Simulation summary

formula  symmetry  case  theory  remark  result  measured
Cr2PdTe6  No. 162  +1% [11-20] uniaxial strain  HSE06  -  maximum local spin moment 3.163 Bohr magnetons  -
RuCo2Ni2Si10  R3m  -3.6% biaxial strain in the (0001) plane  vdW-DF-C09  -  N(E) within ~0.4 eV of EF 0.259 states/eV per atom  -
Hf2S10SnTi2  No. 12  biaxially strained by +2.4% in the (100) plane  r2SCAN+D3(BJ)  -  mean atomic volume 21.9 A^3/atom  -
RbKMgSnTe4  P4222  -  PBE0  doubtful: it includes the strain energy of another functional's geometry  configurational energy (I222 ordering taken as zero) 82.83 meV atom⁻¹  -
KNb2O6Rb  No. 38  -  PBEsol  -  mean atomic volume 13.1 A^3/atom  -
Ag5BiO5  No. 12  biaxially strained by +1.6% in the (001) plane  r²SCAN  -  length of lattice vector a 11.62 Å; b-axis lattice constant 4.474 Å; cell parameter along the c axis 7.072 Å; density ρ 8.462 g/cc; mean nearest-neighbour distance 2.197 Å; shortest O–neighbor distance in the first coordination shell 2.108 Å  -
wurtzite CdTe  P63mc  -0.8% biaxial strain in the (10-10) plane  r²SCAN  -  cell parameter along the c axis 7.536 Å; density ρ 5.692 g/cc; mean nearest-neighbour distance 2.831 Å; shortest Cd–neighbor distance in the first coordination shell 2.831 Å; distance from Cd to its farthest first-shell neighbor 2.837 Å; strain component in the direction normal to (10-10) 0.814 %  unstrained CdTe (wurtzite, P63mc): a = 4.58, c = 7.5 Å, density 5.9 g/cm³ (300 K)
InNb3O9  No. 183  -  PBEsol  -  mean atomic volume 14.6 A^3/atom  -
C6H11NO5  No. 1  +0.5% [010] uniaxial strain  rVV10  -  energy difference ΔE with respect to the unstrained lattice 0.026 meV atom⁻¹; longitudinal stress in uniaxial tension (+) or compression (−) 0.207 GPa  -
Cd4Zn2S3Te3  P3m1  -  AM05  doubtful: the gap is so narrow that the bands may be inverted  electron band mass 0.09 m₀  -
LaIrCu  Imma  -  PET-MAD-S 1.6 (machine-learned potential)  -  E_form -0.49 eV/atom  -
Ti5Co4Al  P4/mmm  -  PBEsol  -  N(E) within ~0.2 eV of EF 0.974 states/eV per atom; electron spin polarization in an energy window around EF 12.85 %; maximum local spin moment 0.634 Bohr magnetons  -